BaSrHfZrO$_{6}$ [Pmmm, no. 47]; PBE; calculated band gap: 3.4 eV
plumbous fluoride [P4$_{2}$/mnm, no. 136], P = 2.5 GPa; HSE06@PBE; calculated band gap: 4.7 eV; vs experiment: PbF2 (cubic, Fm-3m) at ambient pressure: band gap 5.0 eV
Pt$_{2}$Ni$_{2}$Ga$_{3}$Al$_{3}$ [Pm, no. 6], biaxial ε$_{∥}$ = +1.5%, (001) plane; PBE; calculated band gap: 0.0 eV
Hg$_{3}$SeTe$_{2}$ [Imm2, no. 44]; HSE06; calculated band gap: 0.0 eV
monoclinic InGaAl2Sb4 [Cm, no. 8]; r2SCAN; calculated band gap: 0.8 eV
BiSbSe$_{3}$, nanosheet; HSE03; calculated band gap: 1.0 eV
WMoO$_{6}$ [P4cc, no. 103], biaxial ε$_{∥}$ = -0.5%, (001) plane; HSE06@PBE; calculated band gap: 2.5 eV
anti-K2NiF4-type Ca$_{4}$Sb$_{2}$O, biaxial ε$_{∥}$ = -3%, (001) plane; PBE0@PBE; calculated band gap: 2.3 eV